Simulation summary

| crystal | system | method | remark | isotropic part of the 75As hyperfine tensor at the atom with the largest spin, charge state -1 [MHz] |
|---|---|---|---|---|
| As dangling bond (backed by one As, one Ga and one In) with added F near the interface of Al2O3 on As-terminated In0.5Ga0.5As(001) | 1.3 Å into the In0.5Ga0.5As from interface 2, the lower As-terminated (001) face of In0.5Ga0.5As against Al2O3 | hybrid DFT (HSE06) | one site in one model; the passivant doesn't stay bonded at the defect; the defect moves or rebonds away from this site; this method missed its lab check | 264.2 |